Simulation summary

Q: What does ωB97M-V//ωB97X-D3(BJ) give for the product complex of the gas-phase abstraction Ru(C6H6)(chd) + O → Ru(cyclo[CH2CHCHCHCHCH])(C6H6) + OH (triplet; chd: 1,3-cyclohexadiene) (remark: not checked against measurements)?
A: The enthalpy at 298 K relative to the separated reactants is -266.5 kJ/mol.

Task: estimate the LDA on PBEsol geometries result for Ir₄₈Ta₁₂N₄₀ in amorphous form (melt-and-quench method) (remark: some light atoms bonded to each other; its elements have begun to separate, so it may depend on the cell's size; not fully relaxed; a learned potential made the glass).
Answer: density of states at the Fermi level 0.56 states/(eV atom)